Simulation summary

Ba6BiP2I3 (C2/m)
functional: r2SCAN+rVV10
mean Bader charge (Ba): 1.35 e
mean Bader charge (Bi): -1.77 e
mean Bader charge (P): -1.91 e
mean Bader charge (I): -0.83 e

(H3O)4(SO4)2·9H2O (Cm)
functional: r2SCAN+rVV10
mean Bader charge (H): 0.66 e
mean Bader charge (S): 4.06 e
mean Bader charge (O): -1.32 e

ScMg2Al (Pmmm)
functional: r2SCAN
mean Bader charge (Sc): 1.19 e
mean Bader charge (Mg): 0.75 e
mean Bader charge (Al): -2.69 e

Ho3Ni6Si2 (Im-3m)
functional: r2SCAN
mean Bader charge (Ho): 1.39 e
mean Bader charge (Ni): -0.53 e
mean Bader charge (Si): -0.42 e

Co2NiPdAl4 (R-3m)
functional: r2SCAN
mean Bader charge (Co): -1.53 e
mean Bader charge (Ni): -2.00 e
mean Bader charge (Pd): -2.46 e
mean Bader charge (Al): 1.88 e

LuRh$_2$ Laves phase
functional: r2SCAN
mean Bader charge (Lu): 1.62 e
mean Bader charge (Rh): -0.81 e

CoNi (C2, #5)
functional: r2SCAN
mean Bader charge (Co): 0.12 e
mean Bader charge (Ni): -0.12 e

Mo2RuPd (I4/mmm)
functional: r2SCAN
mean Bader charge (Mo): 0.63 e
mean Bader charge (Ru): -0.52 e
mean Bader charge (Pd): -0.73 e

Ca$_2$NiZn$_7$ (P$\bar{4}$m2, #115)
functional: r2SCAN
mean Bader charge (Ca): 1.39 e
mean Bader charge (Ni): -0.46 e
mean Bader charge (Zn): -0.33 e

Mg$_3$Rh$_2$Au (Cmmm, #65)
functional: r2SCAN
mean Bader charge (Mg): 1.59 e
mean Bader charge (Rh): -1.63 e
mean Bader charge (Au): -1.52 e

HfCoRuGa (F$\bar{4}$3m, #216)
functional: r2SCAN
mean Bader charge (Hf): 1.56 e
mean Bader charge (Co): -0.58 e
mean Bader charge (Ru): -1.15 e
mean Bader charge (Ga): 0.17 e

V$_2$MnPd$_6$ (C2/m, #12)
functional: r2SCAN
mean Bader charge (V): 1.17 e
mean Bader charge (Mn): 0.69 e
mean Bader charge (Pd): -0.51 e

InUBr6 (R-3)
functional: r2SCAN+U
mean Bader charge (In): 0.83 e
mean Bader charge (U): 2.29 e
mean Bader charge (Br): -0.52 e

MoP$_4$O$_{12}$ (P$\bar{1}$, #2)
functional: r2SCAN+U
mean Bader charge (Mo): 2.59 e
mean Bader charge (P): 3.89 e
mean Bader charge (O): -1.51 e

Sc$_4$AsSe$_4$ (I4/m, #87)
functional: r2SCAN
mean Bader charge (Sc): 1.71 e
mean Bader charge (As): -1.48 e
mean Bader charge (Se): -1.34 e

Ni$_4$PdIn (F$\bar{4}$3m, #216)
functional: r2SCAN
mean Bader charge (Ni): -0.11 e
mean Bader charge (Pd): -0.33 e
mean Bader charge (In): 0.77 e